Simulation summary

Crystal  Symmetry  Case  Functional  Remark  Result
thiogallate-type CdAl2Se4  -  -  perturbation theory (r2SCAN)  -  high-frequency dielectric constant used as input to AMSET 5.6
VTcAl  P-3m1, trigonal  -  r²SCAN  -  mass per unit volume 6.98 g/cm³; energy above the lowest-energy combination of other phases 153 meV per atom; E_coh per atom 5.17 eV/atom; DOS at EF 0.96 per eV per atom
ordered MgGe0.5Si0.5N2  Pmn2_1, orthorhombic  -  r²SCAN  or more  mh* along the heaviest direction 50 m_e
SrGdBi  I4/mmm  -  r2SCAN+rVV10  -  total magnetic moment per atom 2.75 μB per atom
YAgO2  P6_3/mmc, hexagonal  -  r²SCAN  -  formation enthalpy -2.48 eV/atom
Sc5SbSe4  R-3m  -  r2SCAN+rVV10  -  median-to-maximum ratio of the plasma frequencies along the three principal axes 1; solar absorptivity of a planar surface 48 %; visible light transmittance of a film 200 nm thick 0.00 %; quasi-static Q_LSPR (−ε1/ε2) at 555 nm 0.00; R at 555 nm 27 %; difference in reflectivity between polarization directions at a wavelength of 555 nm 0 points
La2ThB2N4  Immm, orthorhombic  -  r²SCAN  -  shear elastic modulus 90 GPa; Young's modulus E 227 GPa
Ca3GdTe4  R-3m  -  r²SCAN  -  largest atom-resolved magnetic moment 7.15 μ_B; Js 0.00 T; spin polarization ratio at the Fermi energy (absolute value) 0.00 %; magnetic energy difference ΔE = E_other − EFM (lowest-energy other order) -11 meV per magnetic atom
Ag3PSe4  Pmn21  -  r2SCAN+rVV10  -  formation enthalpy -0.14 eV/atom
CdZn2O3  Cc, monoclinic  -  r²SCAN  -  lattice contribution to the thermal conductivity at 300 K, maximized over direction (Boltzmann equation, r2SCAN functional) 10.97 W/m·K
Ga2GeO4  Ama2, orthorhombic  -  r²SCAN  -  mass per unit volume 4.45 g/cm³; energy above the lowest-energy combination of other phases 124 meV per atom; E_coh per atom 4.75 eV/atom
ThTaC2  Pnma, orthorhombic  -  r²SCAN  -  incompressibility 212 GPa
TiMo7  P4/mmm  (201) surface  r²SCAN  -  surface energy per unit area 3.21 J/m2
Mn2CrI4Br2  C2/m  -  r²SCAN  -  mass per unit volume 4.65 g/cm³; energy above the lowest-energy combination of other phases 20 meV per atom; E_coh per atom 2.83 eV/atom
Mg3Fe3(PO4)4 (0 1 0)  P1, triclinic  -  r²SCAN  -  surface energy per unit area 0.70 J/m2
Hf2(CN2)N2  P-3m1  -  r²SCAN  -  lattice thermal conductivity along the a axis at 300 K from the Boltzmann transport equation with r2SCAN 3.84 W/m·K; r2SCAN lattice thermal conductivity κL in the b direction at 300 K from the phonon Boltzmann equation 3.84 W/m·K; κph ∥ c (300 K, BTE, r2SCAN) 3.11 W/m·K; mean free path above which phonons carry half of the heat at 300 K (Boltzmann transport, r²SCAN) 9.5 nm; directionally averaged lattice thermal conductivity κl at 300 K for a monoisotopic composition (Peierls–Boltzmann equation, r2SCAN) 3.60 W/m·K; relative weight of four-phonon processes in the scattering of heat-conducting phonons at 300 K (r2SCAN Boltzmann transport) 23.1 %
SrHfP2  R-3m, rhombohedral  -  r²SCAN  -  volume 22.7 Å^3/atom
Ag2SnCl6  Pnnm, orthorhombic  temperature: 300  Boltzmann equation in r2SCAN  -  r2SCAN BTE mode-averaged phonon linewidth normalized by frequency at 300 K 18.10 %
MgZn2BeO4  Pmn2_1, orthorhombic  -  r²SCAN  -  calculated energy gap 2.89 eV
TmSc(BO3)2  R-3, rhombohedral  -  HSE  4f moments left out  total magnetic moment per atom 0.00 μB per atom
Pd2SnBi (0 1 2)  Pmmn, orthorhombic  -  r2SCAN+rVV10  -  work function Φ 4.48 eV
Mg2BiN  Cmcm, orthorhombic  -  r²SCAN  -  volume 18.9 Å^3/atom
Ca3ZnO  Pm-3m, cubic  -  r²SCAN  -  incompressibility 52 GPa
Sr7Pb3N2  Cmmm, orthorhombic  -  Boltzmann equation in the hybrid HSE06  without scattering by electrons; metallic, and in good metals electrons carry most of the heat; the lattice part leaves out scattering by electrons, so may be too high  ratio of largest to smallest principal lattice thermal conductivity at 300 K from the phonon Boltzmann equation at the HSE06 level 2.17; lowest principal lattice thermal conductivity κ_lat at T = 300 K with the HSE06 hybrid functional 0.95 W/m·K; direction-averaged lattice thermal conductivity κ_lat at 300 K from the HSE06 phonon BTE 1.59 W/m·K
AgAlCl4  I-4, tetragonal  -  r²SCAN  -  total magnetic moment per atom 0.00 μB per atom
Th5Sc3  P4/mmm, tetragonal  -  r²SCAN  -  volume 29.6 Å^3/atom
Fe5Ir3  Cmmm  -  phonons alone in PBEsol, with the spins held in order, at 300 K  -  electronic mean free path ℓ (300 K, phonon scattering only) 5.1 nm; phonon-limited electrical resistivity at 300 K 25.12 uOhm cm
Hf2Ge  I4/mcm  (101) surface  r²SCAN  -  work function Φ 3.49 eV
Na2TlCl3  P-3m1, trigonal  -  optB86b-vdW  -  volume 25.3 Å^3/atom
Mg3ZnTe4  I-42m  temperature: 300  r2SCAN+rVV10  -  lattice contribution to the thermal conductivity at 300 K, maximized over direction (Boltzmann equation, r2SCAN functional) 11.02 W/m·K; directionally averaged lattice thermal conductivity κl at 300 K for a monoisotopic composition (Peierls–Boltzmann equation, r2SCAN) 11.31 W/m·K; relative weight of four-phonon processes in the scattering of heat-conducting phonons at 300 K (r2SCAN Boltzmann transport) 19.0 %; mean free path above which phonons carry half of the heat at 300 K (Boltzmann transport, r²SCAN) 219.5 nm; lattice thermal conductivity along the a axis at 300 K from the Boltzmann transport equation with r2SCAN 11.02 W/m·K; r2SCAN lattice thermal conductivity κL in the b direction at 300 K from the phonon Boltzmann equation 11.02 W/m·K
Ga3Se4  Fd-3m, cubic  -  isotropic Eliashberg theory in r2SCAN  -  superconducting Tc within the isotropic approximation to Eliashberg theory 1.6 K
Cu2MnAl-type Mn2CoAl  -  -  r2SCAN, from the optical spectrum  -  intraband plasma energy ħω_p 5.67 eV